We ran r2SCAN+rVV10 shifted to the HSE06 gap on Tl2CeYS4 (space group P2/m) and found that its RI (long-wavelength limit) is 2.38, its high-frequency dielectric constant is 5.67, its n(589 nm) is 2.49, its birefringence in the long-wavelength limit is 0.034, its birefringence (λ = 589 nm) is 0.037 and its direct absorption onset at α = 1 μm⁻¹ is 2.57 eV.